Simulation summary

* (22-45) twin in TaN (WC prototype): r2SCAN (remark: not checked against measurements) single-crystal cleavage work parallel to the boundary planes 6.74 J/m^2
* [1-100]-tilt (22-43) symmetric grain boundary in hexagonal close-packed titanium: r2SCAN (remark: not checked against measurements) single-crystal cleavage work parallel to the boundary planes 4.26 J/m^2
* the (321) twin boundary in β-Sn: r2SCAN (remark: not checked against measurements) single-crystal cleavage work parallel to the boundary planes 0.98 J/m^2
* CSL Σ3 asymmetric tilt grain boundary (55-7)/(-1-13), common axis [1-10], in fcc aluminum: r2SCAN (remark: not checked against measurements) single-crystal cleavage work parallel to the boundary planes 2.09 J/m^2
* the (22-45)[1-100] symmetric tilt grain boundary in hcp Zr: r2SCAN (remark: not checked against measurements) single-crystal cleavage work parallel to the boundary planes 3.79 J/m^2
* the Σ11 (113) twin boundary in B20 CoSi: r2SCAN (remark: not checked against measurements) single-crystal cleavage work parallel to the boundary planes 4.57 J/m^2
* the Σ11 (332)[1-10] symmetric tilt grain boundary in bcc Fe: r2SCAN (remark: not checked against measurements) single-crystal cleavage work parallel to the boundary planes 5.26 J/m^2
* (302)[010] STGB in rutile SnO2: r2SCAN (remark: not checked against measurements) single-crystal cleavage work parallel to the boundary planes 4.29 J/m^2
* the Σ31 (7-32)[11-2] symmetric tilt grain boundary in diamond-cubic Si: r2SCAN (remark: not checked against measurements) single-crystal cleavage work parallel to the boundary planes 3.24 J/m^2
* Σ11 (77-1)/(-5-57)[1-10] asymmetric tilt grain boundary in diamond-cubic C: r2SCAN (remark: not checked against measurements) single-crystal cleavage work parallel to the boundary planes 10.45 J/m^2